First-principles data

Crystal & Space group & System & Theory & Remark & Result \\
\hline
the gas-phase ligand exchange Ti(N(CH3)2)3Cp + AlCl3 → Ti(N(CH3)2)2CpCl + Al(N(CH3)2)Cl2 & - & - & transition-state theory with Eckart tunneling on r2SCAN-D4//ωB97X-D3(BJ) & not checked against measurements; in ωB97M-V at 300 °C it's limited by collisions, so only an upper bound; overstated, as the saddle lies below the reactants & log10 of the high-pressure-limit rate constant (cm³ molecule⁻¹ s⁻¹) at 100 °C -9.6; log10 of the high-pressure-limit rate constant (cm³ molecule⁻¹ s⁻¹) at 200 °C -9.6; log10 of the high-pressure-limit rate constant (cm³ molecule⁻¹ s⁻¹) at 300 °C -9.5; log10 of the high-pressure-limit rate constant (cm³ molecule⁻¹ s⁻¹) at 400 °C -9.5 \\
Pd & Fm-3m, #225 & under uniaxial tension along [111], all other stress components relaxed & GGA-PBEsol & past the first instability in r2SCAN & tensile stress (true) at 10% extension 16.8 GPa; tensile stress (true) at 12.5% extension 19.8 GPa; tensile stress (true) at 15% extension 22.2 GPa; tensile stress (true) at 17.5% extension 24.0 GPa; tensile stress (true) at 20% extension 25.2 GPa; tensile stress (true) at 22.5% extension 26.0 GPa \\
W substituting for one Ti atom 0.2 Å below the (100) surface of TiN & - & - & rev-vdW-DF2 & - & closest tungsten–titanium contact distance 2.88 Å \\
HfO2 in the monoclinic P21/c phase with cation-site fractions of 12.5% La and 6.25% Si and a compensating O-site vacancy fraction of 3.12% & - & cell and ions relaxed to zero stress, single Hf26La4Si2O62 SQS cell & GGA-PBEsol & not checked against measurements; a more distorted form of the stress-free monoclinic phase is lower & mean optical dielectric constant 4.77 \\